DFT results

Within HISS, an O vacancy near the interface of amorphous HfO2 on amorphous In3GaZn2O8 (0.1 Å into the amorphous HfO2 from interface 1, at a site bonded to 2 Hf + 1 Zn) (remark: one site in one model; one charge is only metastable; not converged with the cell's size; a lower structure may be missing; the same calculation in HSE06 missed its lab check) is found to have a thermodynamic transition level ε(+2/0) relative to the valence band maximum of amorphous In3GaZn2O8 of 4.03 eV. Within TASK, near-interface Sn_In plus H in an a-Al2O3/a-In3GaZn2O8 stack (0.0 Å from interface 1 on the amorphous Al2O3 side) (remark: one site in one model; a metastable level in HSE06; the glass itself may hold the carrier; the same calculation in HSE06 missed its lab check) is found to have a thermodynamic transition level ε(+1/0) relative to the valence band maximum of amorphous In3GaZn2O8 of 1.62 eV.